Simulation summary

Compound	System	Method	Remark	O 1s binding energy shift in the initial-state approximation, relative to the O mean in the pristine film [eV]	Initial-state oxygen 1s core-electron binding energy minus that of the same atom without the defect [eV]
InGaZnO4 in a low-density amorphous state at 4.75 g/cm³	O atom (bonded to 3 In; 2.68 Å from the defect) at interstitial H (charge -1; as H on metal; nearest metals Ga at 1.7 Å, In at 2.0 Å, In at 2.4 Å, In at 3.2 Å and Ga at 3.4 Å)	DFT (r2SCAN)	not checked against measurements; a learned potential made the glass; usually not the lowest form at this charge; without the cell's charged background, about 0.2 eV higher per unit of positive charge; with the core hole its sign may differ	-0.70	-0.39